formula, symmetry, case, theory, remark, result
zircon-type hafnium(IV) silicate, -, "lanthanum-lanthanum pair (LaHf–LaHf), charge -1, spin 1/2, about C2h symmetry, nucleus: Hf with 8 O at 2.07 to 2.33 Å, 4.51 Å from the atom with the most spin, mean of 2 alike", HSE06, -, net spin on the atom (in its Voronoi cell) -0.004 electrons; net p spin on the atom (in its PAW sphere) 0.001 electrons; net d spin on the atom (in its PAW sphere) -0.005 electrons
monoclinic hafnium(IV) oxide, -, "copper-zirconium pair (Cuᵢ–Zr_Hf), charge +2, spin 1/2, about C1 symmetry, nucleus: Hf with 7 O at 2.04 to 2.23 Å and 1 Cu at 2.55 Å, 2.55 Å from the atom with the most spin, the lower in isotropic coupling's size of 2 such", r²SCAN on HSE06 geometries, -, net spin on the atom (in its Voronoi cell) -0.006 electrons
diamond cubic Si, Fd-3m, "Zn on Si's site next to interstitial Cr, charge 0, spin 2, about Cs symmetry, nucleus: Si with 4 Si at 2.33 to 2.42 Å and 1 Cr at 2.54 Å, 2.54 Å from the atom with the most spin, mean of 2 alike", DD-PBE0 on HSE06 geometries, -, net spin on the atom (in its Voronoi cell) 0.080 electrons
4H-carborundum, #186, "palladium atom occupying a silicon lattice site (PdSi), 4H polytype, charge -1, spin 3/2, on the hexagonal site of Si, about C3v symmetry, nucleus: Si with 4 C at 1.87 to 1.89 Å, 6.18 Å from the atom with the most spin, mean of 3 alike", PBEsol on HSE06 geometries, -, net spin on the atom (in its Voronoi cell) 0.005 electrons
gallium monophosphide, -, "mercury atom occupying a gallium lattice site (HgGa), charge 0, spin 1/2, about Cs symmetry, nucleus: P with 3 Ga at 2.32 to 2.35 Å and 1 Hg at 2.48 Å, 4.05 Å from the atom with the most spin, mean of 2 alike", r²SCAN on HSE06 geometries, probably depends on the cell's size; sensitive to the k-mesh, net spin on the atom (in its Voronoi cell) 0.048 electrons
monoclinic ZrO2, P21/c, "Pt on Zr's site, charge +1, spin 1/2, about C1 symmetry, nucleus: Zr with 7 O at 2.03 to 2.38 Å, 2.38 Å from the atom with the most spin", r²SCAN on HSE06 geometries, -, net spin on the atom (in its Voronoi cell) -0.006 electrons
hexagonal La2O3, P-3m1, "Y on La's site next to Zr on La's site, charge 0, spin 1/2, about Cs symmetry, nucleus: Zr with 5 O at 2.06 to 2.13 Å, part of the defect and with the most spin", PBEsol on HSE06 geometries, this charge is never the stable one, net spin on the atom (in its Voronoi cell) 0.151 electrons
ordered Hf₀.₅Zr₀.₅O₂, #7, "lanthanum-aluminum pair (LaZr–AlHf), polar orthorhombic phase, Hf and Zr in alternate (001) planes, charge -1, spin 1/2, about C1 symmetry, nucleus: La with 8 O at 2.32 to 2.75 Å, part of the defect, 2.5 Å from the atom with the most spin", r²SCAN on HSE06 geometries, this charge is never the stable one, net spin on the atom (in its Voronoi cell) 0.013 electrons
gallium mononitride, -, "phosphorus-phosphorus pair (PN–PN), charge +1, spin 1/2, about Cs symmetry, nucleus: P with 4 Ga at 2.23 to 2.29 Å, part of the defect and with the most spin, mean of 2 alike", HSE06, this charge is never the stable one, net spin on the atom (in its Voronoi cell) 0.284 electrons; net s spin on the atom (in its PAW sphere) 0.011 electrons; net p spin on the atom (in its PAW sphere) 0.181 electrons; net d spin on the atom (in its PAW sphere) 0.004 electrons
corundum (aluminum(III) oxide), -, "hydrogen-zinc pair (Hᵢ–Zn_Al), charge +1, spin 1/2, about C1 symmetry, nucleus: Al with 6 O at 1.84 to 1.95 Å, 1.93 Å from the atom with the most spin", PBEsol on HSE06 geometries, -, net spin on the atom (in its Voronoi cell) -0.003 electrons
rutile SnO2, P42/mnm, "N on O's site next to N on O's site, charge 0, spin 1, about C2h symmetry, nucleus: Sn with 5 O at 2.04 to 2.08 Å and 1 N at 2.11 Å, 2.11 Å from the atom with the most spin, mean of 4 alike", PBEsol on HSE06 geometries, -, net spin on the atom (in its Voronoi cell) -0.005 electrons